First-principles data

Compound  Space group  Functional  Result
Zr₂Si₃C₄Ge  I4̄m2  GGA-PBEsol  density of states within about 0.2 eV of the Fermi level 0.167 states/eV per atom
Zr3Ge  Pm-3m  GGA-PBEsol  density of states within about 0.2 eV of the Fermi level 1.144 states/eV per atom; mean Fermi velocity 3.601 10⁵ m/s; Drude plasma energy (mean over directions) 4.943 eV; resistivity times mean free path, ρλ (mean over directions) 9.004 10⁻¹⁶ Ω m²